Co<sub>2</sub>SiB [P2<sub>1</sub>] by r2SCAN -> first-step mass gain due to S uptake 61.4 %